{"compound": "CdZn5S2Se4", "space_group": "P3m1", "system": "neutral V_S defect (next to 3 Cd and 1 Zn), 36-atom supercell", "method": "HSE", "mean outward displacement of first-shell atoms from the defect site [Å]": -0.291, "largest atomic shift in the host crystal [Å]": 0.484}
{"compound": "CaAuZn2Ge", "space_group": "I4mm", "system": "neutral Ge-on-Au antisite, 25-atom cell", "method": "r²SCAN", "mean outward displacement of first-shell atoms from the defect site [Å]": -0.003, "largest atomic shift in the host crystal [Å]": 0.072}
{"compound": "La2CN3Cl", "space_group": "Cmmm", "system": "neutral V_Cl defect, 28-atom supercell", "method": "HSE", "mean outward displacement of first-shell atoms from the defect site [Å]": -0.007, "largest atomic shift in the host crystal [Å]": 0.109}
{"compound": "Ta2MnSe4", "space_group": "P-1", "system": "neutral V_Se defect (4-fold site), 28-atom supercell", "method": "GGA-PBEsol", "mean outward displacement of first-shell atoms from the defect site [Å]": -0.043, "largest atomic shift in the host crystal [Å]": 0.091}
{"compound": "ordered ReSe0.5Te1.5", "space_group": "P-1", "system": "neutral V_Se defect, 36-atom supercell", "method": "r2SCAN+rVV10", "mean outward displacement of first-shell atoms from the defect site [Å]": -0.031, "largest atomic shift in the host crystal [Å]": 0.137}
{"compound": "CdS", "space_group": "P1", "system": "neutral V_Cd defect (site 6 of 6), 36-atom supercell", "method": "GGA-PBEsol", "mean outward displacement of first-shell atoms from the defect site [Å]": -0.121, "largest atomic shift in the host crystal [Å]": 0.170}
{"compound": "Ti5NbCN5", "space_group": "P3m1", "system": "neutral C_N defect (site 5 of 5), 48-atom supercell", "method": "r²SCAN", "remark": "doubtful: the cells may differ in a second way, such as a distortion that only some of them made, so their differences needn't come from the stated change", "mean outward displacement of first-shell atoms from the defect site [Å]": -0.014, "largest atomic shift in the host crystal [Å]": 0.111}
{"compound": "RbLuO2", "space_group": "P63/mmc", "system": "neutral V_Rb defect, 32-atom supercell", "method": "r²SCAN", "mean outward displacement of first-shell atoms from the defect site [Å]": 0.085, "largest atomic shift in the host crystal [Å]": 0.088}
{"compound": "Ge4SiC", "space_group": "I-4m2", "system": "neutral Si_Ge defect (next to 2 Ge and 2 Si), 30-atom supercell", "method": "r²SCAN", "mean outward displacement of first-shell atoms from the defect site [Å]": -0.031, "largest atomic shift in the host crystal [Å]": 0.035}
{"compound": "Ba2NiCu", "space_group": "R3m", "system": "neutral V_Ba defect (site 2 of 2), 28-atom supercell", "method": "r²SCAN", "mean outward displacement of first-shell atoms from the defect site [Å]": 0.035, "largest atomic shift in the host crystal [Å]": 0.130}
{"compound": "La2AgBi", "space_group": "P4/mmm", "system": "neutral V_Bi defect, 32-atom supercell", "method": "r²SCAN", "mean outward displacement of first-shell atoms from the defect site [Å]": -0.040, "largest atomic shift in the host crystal [Å]": 0.141}
{"compound": "Nb3WSi2C6", "space_group": "P3m1", "system": "neutral C vacancy (site 1 of 6), 36-atom cell", "method": "r²SCAN", "mean outward displacement of first-shell atoms from the defect site [Å]": -0.016, "largest atomic shift in the host crystal [Å]": 0.560}